With r2SCAN ΔSCF, we obtain for an In atom (neighbours O at 2.09, 2.11, 2.12, 2.12 and 2.24 Å; nearest metal Zn at 2.98 Å) in low-density amorphous structure of InGaZnO4 at 4.75 grams per cubic centimetre (melt-quench model no. 2, without defects) (remark: not checked against measurements; a learned potential made the glass) a core-level In 3d binding-energy shift (relative to its element's mean in the defect-free film) of 0.03 eV.